First-principles data

| crystal | symmetry | system | method | remark | result |
|---|---|---|---|---|---|
| 4H-SiC | No. 186 | Al-for-C substitution (AlC), 4H stacking, hexagonal C position, Q = +1, 2 unpaired electrons per defect, N_def = 1·10²⁰ cm⁻³, RTA solution at 300 K without free-carrier scattering | PBEsol (partly with r2SCAN force constants) + T-matrix and Boltzmann transport | the same calculation in r2SCAN missed its lab check on dopants that give free carriers; the defect's scattering is probably a little low; leaves out scattering by the defect's spin or reorientation; from a small supercell, whose images affect the defect strongly; sensitive to a small gap between the defect's levels | cut-off frequency below which phonon modes account for 50% of the lattice heat conduction 2.3 THz; phonon mean free path at 50% cumulative thermal conductivity 1600 nm |
| amorphous Ga2O3 | - | Ga atom (neighbours O at 1.80, 1.86 and 1.89 Å; nearest metal Ga at 2.95 Å; 1.78 Å from the defect) with the most spin in its sphere at an O vacancy (charge +1; the missing O was bonded to 3 Ga; nearest metals Ga at 1.8 Å, Ga at 1.8 Å, Ga at 2.8 Å, Ga at 3.1 Å and Ga at 3.6 Å) | LAK on r2SCAN geometries | not checked against measurements; a learned potential made the glass; the isotropic part lacks core polarization; this form is never the stable one in HSE06 | isotropic hyperfine coupling a_iso of gallium-69 1857 MHz; smallest-magnitude ⁶⁹Ga A-tensor principal value 1786 MHz; ⁶⁹Ga hyperfine tensor eigenvalue of second-largest magnitude 1789 MHz; ⁶⁹Ga hyperfine coupling Azz (largest-magnitude principal value) 1995 MHz |
| one Pd atom on defect-free freestanding single-layer 1T-TiS2 | - | - | r2SCAN+rVV10 | this method missed its lab check | binding strength at the deepest site, measured from the isolated atom (positive if bound) 3.69 eV; energy at the penetration transition state, referenced to the free atom -1.34 eV; energy of the Pd atom at its global minimum site, bulk Pd as reference 0.75 eV; relative energy of the pass-through transition state (zero: Pd atom in its bulk) 3.10 eV |
| hydroxylated m-ZrO2(-111) with 4.5 bridging OH/nm² | - | tetrakis(dimethylamido)hafnium adsorbed on a full inhibitor layer of (dimethylamino)trimethylsilane (bound by SiMe3(NMe2) + H* → SiC3H9* + C2H7N; 3.0 per nm²), less one molecule per cell,, supercell area 1.33 nm², p_gas = 10 Pa | transition-state theory on rev-vdW-DF2//r2SCAN+rVV10 | not checked against measurements; with estimated vibrations | common logarithm of the fraction of sites occupied by the intact molecule at equilibrium at 250 °C, disregarding reactions -15.1 |
| A-type La2O3 | - | Mn-for-La substitution (MnLa), overall spin moment 2 μB when the defect charge is +4, 1 μB when it is +3 | DFT-HSE06 | the spin is unsure; may be a broken-symmetry spin state; such values missed their lab check | luminescence band width at 0 K for capture of an electron by the defect with charge +4 0.45 eV |
| polar orthorhombic (space group No. 29) Hf0.5Zr0.5O2 co-substituted with Al (12.5% of cation sites) and Ce (6.25% of cation sites) plus compensating O-site vacancies (3.12% of O sites) | - | zero pressure, one Hf13Zr13Al4Ce2O62 SQS | r2SCAN+rVV10 | not checked against measurements | calculated band-gap energy (counting any defect levels) 1.88 eV |
| a-InGaZnO4 (cooling rate 270 K/ps) | - | Zn atom (bonded to 4 O; 3.78 Å from the defect) at an O vacancy holding one H (charge -1; as H on metal; the missing O was bonded to 2 In and 1 Ga; nearest metals Ga at 1.6 Å, In at 2.1 Å, In at 2.7 Å, Ga at 3.5 Å and Ga at 3.6 Å) | HSE06 on r2SCAN geometries | such values missed their lab check; a learned potential made the glass; it may ionize in a larger cell; metals trap two of the electrons, and in HSE06 such forms are almost never as stable as charge +1 | C_Q(⁶⁷Zn) -22.1 MHz |
| interstitial molecular O2 in amorphous indium gallium oxide (In:Ga = 3:1) | - | site next to a void, relaxing at q = 0 to triplet O2 with no O–metal bonds, Fermi level at the CBM, referenced to gas-phase O2 | HISS | a learned potential made the glass; not checked against measurements, and a related check on crystals missed; without dispersion; one site in one model | E_f (q = 0) 1.37 eV; E_f (q = -1) 0.47 eV; E_f (q = -2) -0.36 eV |
| surface reaction CCHC(C)O_ads → CCHCC_ads + O_ads on single-crystal Ru(10-11) | - | - | rev-vdW-DF2 | not checked against measurements | reaction energy at infinite separation of the adsorbed species -0.50 eV |
| the aqueous conversion of [Ga(C6H5O2)(H2O)4]²⁺ (octahedral, singlet, ligand bound by 1 phenolic O and 1 phenolic OH, protonated at coordinated phenolic O) to [Ga(C6H5O2)(H2O)5]²⁺ (octahedral, singlet, ligand bound by 1 phenolic O, protonated at phenolic O) | - | balanced by liquid water; ligand, in any protonation state: catecholate | LC-ωPBE-D3(BJ)/SMD//B3LYP-D4 with no outer waters | not checked against measurements | ΔG⦵ at 25 °C 9.4 kJ mol⁻¹ |
| CH2CN dissociation into CH2 and CN on the Si-terminated (011) surface of IrSi (lattice axes b < a < c) | - | - | harmonic transition-state theory on rev-vdW-DF2 | this method missed its lab check on barriers; the barrier may be far too high, as the path may not begin at the reactant's lowest pose | log10 of the forward rate coefficient in s⁻¹ at 200 °C -2.2; log10 of the forward rate coefficient in s⁻¹ at 300 °C 0.3; log10 of the forward rate coefficient in s⁻¹ at 400 °C 2.2; base-10 logarithm of the per-site reverse rate constant in s⁻¹ at 300 °C and unit coverages 5.0 |
| monoclinic HfO2 (P21/c) alloyed with Sc and P at 9.38% and 9.38% of the metal sites, respectively | - | zero pressure, one Hf26Sc3P3O64 SQS | r2SCAN+rVV10 | not checked against measurements | shortest pseudocubic lattice parameter 5.083 angstrom; median of the three pseudocubic lattice parameters 5.123 angstrom; longest edge of the pseudocubic cell 5.312 angstrom |
| Al3Ta thermal ALD recipe (pulse 1: TaCp(CO)4, pulse 2: AlH(CH3)2, substrate: Al-terminated Al3Ta(110)) | - | doses: 10 Pa for 2 s then 100 Pa for 10 s, with 5 s purges | a mean-field microkinetic model on rev-vdW-DF2 (worse than guessing on published processes) | this model missed its lab check; the model has no sink for the precursor's carbon, so any that stays limits growth; no growth of Al3Ta, with solid C favoured; that may be false, as this functional puts deposition too far uphill | net growth per cycle (GPC) of Al at 100 °C 0.00 atoms/nm²; net growth per cycle (GPC) of Ta at 100 °C 0.00 atoms/nm² |
| c-C(CH2CH3)CH2CH2CHCH/Ir(111) | - | - | rev-vdW-DF2 | - | adsorbate net charge from Bader charge analysis -0.05 e; ΔΦ upon adsorption (1 adsorbate per 1.03 nm²) -1.26 eV; ω_max of the adsorbate (harmonic) 3017 cm⁻¹ |
| amorphous In-Ga-Zn oxide (In:Ga:Zn = 1:1:4) | - | O atom (bonded to 1 In and 2 Zn; 3.35 Å from the defect) at an O vacancy (charge +2; the missing O was bonded to 1 In, 1 Ga and 1 Zn; nearest metals In at 2.3 Å, Zn at 2.5 Å, Ga at 2.7 Å, In at 3.4 Å and In at 3.5 Å) | DFT-r2SCAN | such values missed their lab check; a learned potential made the glass; the sign means little, as η is near 1 | ¹⁷O NMR quadrupolar coupling parameter C_Q 3.69 MHz; quadrupolar asymmetry parameter ηQ 0.90 |
| cubic Y2O3 | Ia-3 | Sb on Y's site, charge +2, on the Y site with 6 O at 2.28 Å, atom: Y with 6 O at 2.21 to 2.43 Å, 3.5 Å from the defect | PBEsol ΔSCF on r2SCAN geometries | such values missed their lab check, which had only other elements | ΔEB(Y 3d) relative to the same site in the perfect lattice 0.69 eV; Y 3d XPS chemical shift vs. the mean of all yttrium sites in the defect-free crystal 0.66 eV |